DFT results

We ran DFT-r2SCAN on Yb2FeS4 (Fd-3m) and found that its per-atom electron population of the occupied Yb(5d) states is 1.8, its per-atom electron population of the occupied Yb(4f) states is 13.6, its normalized first moment of the occupied Yb 4f projected density of states about E_F is -1.16 eV, its per-atom electron population of the occupied Fe(3d) states is 6.1, its normalized first moment of the occupied Fe 3d projected density of states about E_F is -4.80 eV and its per-atom electron population of the occupied S(3p) states is 4.8.
We ran DFT-r2SCAN on CsNa2NbO4 (I-42m) and found that its per-atom electron population of the occupied Cs(5p) states is 5.9, its VBM-referenced center of mass of the occupied Cs 5p partial DOS is -6.12 eV, its per-atom electron population of the occupied Nb(4d) states is 2.7, its VBM-referenced center of mass of the occupied Nb 4d partial DOS is -2.27 eV, its per-atom electron population of the occupied O(2p) states is 5.0 and its VBM-referenced center of mass of the occupied O 2p partial DOS is -1.15 eV.
When BiP2O7 (P21) is calculated with DFT-r2SCAN, the per-atom electron population of the occupied O(2p) states is 5.0 and the normalized first moment of the occupied O 2p projected density of states about E_F is -3.57 eV.
We ran DFT-r2SCAN on Ca2YbRuO6 (P21/c) and found that its per-atom electron population of the occupied Yb(5d) states is 1.3, its VBM-referenced center of mass of the occupied Yb 5d partial DOS is -3.34 eV, its per-atom electron population of the occupied Yb(4f) states is 13.1, its VBM-referenced center of mass of the occupied Yb 4f partial DOS is -1.49 eV, its per-atom electron population of the occupied Ru(4d) states is 5.5 and its VBM-referenced center of mass of the occupied Ru 4d partial DOS is -4.32 eV.